Calculated properties

PBEsol predicts that Ag₂Cu₂TiS₄ (silver copper titanium sulfide) (I4̄2m) has a static dielectric constant of 9.5.

OFR2 predicts that the Os-Sn compound OsSn₂ (I4/mcm) (uniaxial [100] strain of -1.5%) has a density of states within about 0.2 eV of the Fermi level of 0.703 states/eV per atom.

r2SCAN gives CuNbO3 (P21/c) an electron effective mass of 1.26 electron masses.

HSE06 predicts that the Rb-Na-Bi compound RbNa₂Bi (Pmmn) (remark: doubtful: it includes the strain energy of another functional's geometry) has a formation energy of -0.44 eV per atom.

rSCAN gives Mo₂Zr₂S₅Te₃ (P3m1) (in the Mo₂W₂S₅Te₃ lattice) a density of states within about 0.4 eV of the Fermi level of 0.317 states/eV per atom, a spin polarisation near the Fermi level of 18.71 % and a largest spin moment on one atom of 0.412 μB.

HSE06 predicts that N-niobium pentoxide (C2/m) (-1.2% isotropic strain within the (001) plane) has a calculated smallest direct gap of 3.674 eV, an energy relative to the unstrained cell of 5.459 meV/atom and a mean in-plane stress, positive in tension of -5.251 GPa. When unstrained Nb2O5 (orthorhombic, Pbam) is measured, the band gap is 3.5 eV.

PBEsol+U+SOC gives MnGe₄S₅ (I4) (remark: not the ground state) a magnetic moment of 0.50 μB per atom.

r²SCAN+rVV10 predicts that the V-Al compound V₃Al (P6₃/mmc) has a formation energy of -0.09 eV per atom.

r2SCAN gives the Ir-Ni-Cu compound IrNiCu₅ (Cm) a volume of 11.8 Å³ per atom.

MS0 gives Nb2Rh2AlSb (I-42d) a hole mass (harmonic mean over directions) of 0.328 m_e.

HSE06 gives PbS (lead sulfide) (Amm2) a formation energy of -0.41 eV per atom. When PbS (Fm-3m) is measured, the formation enthalpy is -100.4 kJ/mol (298 K).

PET-OMat-S (machine-learned potential) gives FeSe4 (C2/m) (remark: without LO-TO splitting) a highest zone-center phonon of 256 cm⁻¹.